First-principles data

With LAK with a full core hole on r2SCAN geometries, we obtain for an O atom (neighbours Ga at 1.84 Å (which has 4 O), Zn at 1.91 Å (3 O), Zn at 1.99 Å (4 O); 3.03 Å from the defect) at an O vacancy (charge +2; the missing O was bonded to 1 Ga and 3 Zn; nearest metals Zn at 2.3 Å, Zn at 2.4 Å, Zn at 2.5 Å, Ga at 3.1 Å and Zn at 3.4 Å) in amorphous Ga-Zn oxide (Ga:Zn = 1:5) (1 eV broadening, energy scale calibrated to ZnO's measured peak) (remark: such values missed their lab check; a learned potential made the glass; includes a lasting rearrangement of the glass) an onset of the O K-edge absorption (where the cross-section reaches 0.25 Mb) of 531.96 eV, a centroid of the O K-edge absorption (over 528 to 548 eV) of 538.46 eV, a peak energy of the O K-edge absorption (1st of 2 peaks) of 536.0 eV and a peak energy of the O K-edge absorption (2nd of 2 peaks) of 543.5 eV.
With r2SCAN with a full core hole, we obtain for an O atom (neighbours In at 2.03 Å (which has 4 O), Zn at 2.07 Å (5 O), In at 2.08 Å (5 O); 2.81 Å from the defect) at an O vacancy (charge 0; the missing O was bonded to 4 In; nearest metals In at 2.0 Å, In at 2.1 Å, In at 2.5 Å, In at 2.7 Å and Ga at 3.4 Å) in amorphous mixed oxide of indium, gallium and zinc in the atomic proportions 4:1:1 (1 eV smearing, energy calibration from the experimental ZnO peak position) (remark: such values missed their lab check; a learned potential made the glass) an onset of the O K-edge absorption (where the cross-section reaches 0.25 Mb) of 530.71 eV, a centroid of the O K-edge absorption (over 528 to 548 eV) of 538.33 eV, a peak energy of the O K-edge absorption (1st of 2 peaks) of 534.0 eV and a peak energy of the O K-edge absorption (2nd of 2 peaks) of 542.2 eV.
With LAK with a full core hole on r2SCAN geometries, we obtain for an O atom (neighbours Ga at 1.86 Å (which has 4 O), Zn at 1.88 Å (4 O), Zn at 1.98 Å (4 O)) in low-density a-InGaZnO<sub>4</sub> (ρ = 5.53 g/cm³) (defect-free, melt-quenched sample 5, broadened by 1 eV, energy scale aligned to the experimental peak of ZnO) (remark: such values missed their lab check; a learned potential made the glass) an onset of the O K-edge absorption (where the cross-section reaches 0.25 Mb) of 532.00 eV, a centroid of the O K-edge absorption (over 528 to 548 eV) of 538.64 eV, a peak energy of the O K-edge absorption (1st of 4 peaks) of 534.0 eV, a peak energy of the O K-edge absorption (2nd of 4 peaks) of 536.0 eV, a peak energy of the O K-edge absorption (3rd of 4 peaks) of 539.3 eV and a peak energy of the O K-edge absorption (4th of 4 peaks) of 544.5 eV.
With r2SCAN with half a core hole, we obtain for an O atom (neighbours Zn at 1.91 Å (which has 3 O), In at 2.11 Å (6 O), Zn at 2.13 Å (4 O), Zn at 2.18 Å (4 O); 2.73 Å from the defect) at an O vacancy (charge +2; the missing O was bonded to 4 Zn; nearest metals Zn at 1.5 Å, Zn at 1.9 Å, Zn at 2.8 Å, Zn at 2.9 Å and Zn at 3.0 Å) in a-InZnO (In:Zn = 1:3) (1 eV smearing, energy calibration from the experimental ZnO peak position) (remark: such values missed their lab check; a learned potential made the glass; includes a lasting rearrangement of the glass) an onset of the O K-edge absorption (where the cross-section reaches 0.25 Mb) of 531.56 eV, a centroid of the O K-edge absorption (over 528 to 548 eV) of 538.25 eV, a peak energy of the O K-edge absorption (1st of 2 peaks) of 534.9 eV and a peak energy of the O K-edge absorption (2nd of 2 peaks) of 544.9 eV.